According to revTPSS, TlGeSbBr6 in P312 has a ΔHf of -0.72 eV/atom.
According to PBEsol, TlSe-type thallium indium ditelluride (remark: without LO-TO splitting) has a highest-frequency Γ mode without LO–TO splitting of 182 cm⁻¹.
At the optB88-vdW level, VTaSi in P4/nmm shows an electronic density of states near the Fermi level (within about 0.2 eV) of 0.808 states/eV per atom.
According to PBEsol, SrCaBr2 in R-3m (+1.5% [1-100] uniaxial strain) (remark: without LO-TO splitting) has a highest-frequency Γ mode without LO–TO splitting of 158 cm⁻¹.
According to rev-vdW-DF2+U, Lu2CrO6 in I-42m has a calculated Eg (direct) of 2.469 eV.
At the r²SCAN+D3(BJ) level, CsAgSi2 in P42/mmc (remark: doubtful) shows an average electronic part of the relative permittivity of 5.652 and a direction-averaged n(0) of 2.377.
According to HSEsol, TiMo3CN3 in Pm-3m has a softest optical mode frequency at q = 0 (negative if unstable) of -280.7 cm⁻¹.
According to BLYP, Ba3InO in Pm-3m (biaxially strained by +3% in the (001) plane, cell otherwise fixed) has an electronic density of states near the Fermi level (within about 0.2 eV) of 1.012 states/eV per atom and an average of the two in-plane principal stresses (tension taken as positive) of 1.716 GPa.